We ran HISS on an interfacial In dangling bond backed by two P and one O, with F added, in HfO$_{2}$ on In-terminated InP(001) (1.0 Å from interface 2 on the InP side, bottom cation-terminated InP(001) surface in contact with HfO$_{2}$) (remark: one site in one model; one charge is only metastable; a lower structure may be missing; the passivant also bonds to other atoms; its depth differs with its charge; the same calculation in HSE06 missed its lab check) and found that its +1/0 CTL relative to the InP VBM is -0.51 eV.
We ran TASK on V_In near the Al$_{2}$O$_{3}$/In-terminated InP(001) interface (at 1.2 Å into InP off interface 1, the cation-terminated InP (001) upper face bordering Al$_{2}$O$_{3}$, with bonds to 2 O and 2 P) (remark: one site in one model; a metastable level in HSE06; the defect moves or rebonds away from this site; a charge may be bound only by the small cell; the same calculation in HSE06 missed its lab check) and found that its +3/+2 CTL relative to the InP VBM is 0.35 eV.